formula  symmetry  system  experiment  theory  remark  result
HfVS4  P2/c  ultrathin sheet, 2 layers  -  DFT-PBE  -  net spin moment 0.17 Bohr magnetons per atom
indium(III) nitride (InN)  -  (110)-oriented slab, about 8 Å thick, with Sc for the outermost In  -  DFT-PBE  -  E_vac − E_VBM 3.59 eV
Pb3Se2Te  Immm  -  -  DFT-PBE  -  enthalpy of formation -0.50 eV per atom
MoSeTe  Pm  -  -  PET-OMAD-S+D3(BJ) (machine-learned potential)  -  average volume per atom 21.0 A^3/atom
GaInAsSb  P3m1  (11-20) facet, 6.5 Å film  -  DFT-PBE  -  electron affinity χ 4.17 eV
L10 NiCu  P4/mmm  (110) facet, 3.5 Å film  -  DFT (LDA)  doubtful  density of electronic states g(E) within roughly 0.2 eV on either side of the Fermi level 1.834 states/eV per atom
Bi3SbTe6  R3m  -  -  r2SCAN+D3(BJ)  -  theoretical largest Eg near the Fermi energy 0.579 eV; theoretical HOMO-LUMO energy gap ΔEHL 0.579 eV
WTiO4  Cmmm  -  -  DFT (LDA)  -  density of electronic states g(E) within roughly 0.2 eV on either side of the Fermi level 0.622 states/eV per atom
Ti3TaAl8  Cm  -  -  DFT-PBEsol  -  length of lattice vector a 7.795 Å; length of lattice vector b 7.946 Å; length of lattice vector c 6.361 Å
PbCdTeSO6  Pm  -  -  DFT-PBEsol  -  effective mass of electrons 1.03 m_0
Zr3W2Si3  P63/mcm  neutral Zr-on-W antisite, 32-atom cell, from the pure elements  -  revPBE  doubtful: it includes the strain energy of another functional's geometry  formation enthalpy -0.19 eV
spinel titanium(IV) sulfide  -  (001) facet, 4.8 Å film  -  DFT-PBE  -  surface formation energy 0.33 J/m2
GaAlSb2  R3m  (11-20) facet, 8.7 Å film  -  PET-OMAD-S+D3(BJ) (machine-learned potential)  -  surface formation energy 0.81 J/m2
WMo2S6  Cm  -  -  HSE06@PBE  -  theoretical bandgap 1.29 eV
pyrite palladium diselenide  -  (010) facet, 6.4 Å film  -  DFT-PBEsol  -  density of electronic states g(E) within roughly 0.2 eV on either side of the Fermi level 0.249 states/eV per atom
Ni3Sn  Pmmn  (100) facet, 4.2 Å film  -  DFT-PBE  doubtful: it includes the strain energy of another functional's geometry  surface formation energy 1.18 J/m2
PdNiGe2  P2_1/m  (010) facet, 5.3 Å film  -  DFT-PBE  -  work function 4.43 eV
zircon-type thorium orthosilicate  -  (110) facet, 12.6 Å film  -  DFT-HSE06  -  E_vac − E_VBM 8.10 eV
Ge13Si  R3m  neutral germanium-site vacancy (VGe) (site 4 of 13), 42-atom cell, Ge-rich  -  DFT-r2SCAN  doubtful  formation enthalpy 2.78 eV
TiSi5C6  P3m1  boron at the carbon position (BC) (site 1 of 6), 16.7% B  -  DFT-PBE  -  net spin magnetization integrated over the cell 1 μB; largest atomic spin magnetic moment 0.403 μB
tantalum monocarbide (TaC)  P6_3mc  -  TaC (fcc metal sublattice, Fm-3m): formation enthalpy = -0.74 eV/atom (298 K)  DFT-PBEsol  doubtful: it includes the strain energy of another functional's geometry  enthalpy of formation -0.08 eV per atom
sodium hydrogen fluoride (NaHF2)  I4/mcm  neutral interstitial hydrogen (H_i), 32-atom cell, from the pure elements  -  TPSS  doubtful: it includes the strain energy of another functional's geometry  formation enthalpy 5.31 eV
In2Ga2AlAs5  R3m  neutral gallium-on-indium antisite (GaIn) (site 1 of 2), 40-atom cell, from the pure elements  -  DFT-PBEsol  -  formation enthalpy -0.33 eV
GaAlO3  R3c  (11-20) surface, 4.9 Å film  -  DFT-PBEsol  -  surface formation energy 1.73 J/m2
SbP2  P2_1/m  ultrathin sheet, 1 layer  -  DFT (LDA)  -  work function 4.26 eV
TiGaCl6  R3  ultrathin sheet, 1 layer  -  rVV10  -  electron affinity χ 5.37 eV
NbMo  -  (010)-oriented slab, about 9 Å thick ({110} on the underlying cubic axes), with Re for the outermost Mo  -  DFT-PBE  doubtful  density of electronic states g(E) within roughly 0.2 eV on either side of the Fermi level 0.779 states/eV per atom
NbSiC2  P6_3mc  (10-10) facet, 13.8 Å film  -  r2SCAN+rVV10  -  work function 4.74 eV
ThSc3  Pm-3m  -  -  DFT-r2SCAN  doubtful  density of electronic states g(E) within roughly 0.4 eV on either side of the Fermi level 1.392 states/eV per atom; alloy formation energy referenced to the Fm-3m phases of thorium and scandium -21.66 meV atom⁻¹
NaAuTe  P6_3/mmc  antimony at the tellurium position (SbTe), 1 in 8  -  DFT-PBE  doubtful: it includes the strain energy of another functional's geometry  substitutional energy 0.75 eV
Zr2TiSnN4Cl4  Fmm2  Ta substituting for Zr, 1 in 6  -  vdW-DF-C09  doubtful: it includes the strain energy of another functional's geometry  substitutional energy 1.29 eV
Pt2GeSi  Pmn2_1  -  -  PET-MAD-S 1.6 (machine-learned potential)  -  average volume per atom 15.8 A^3/atom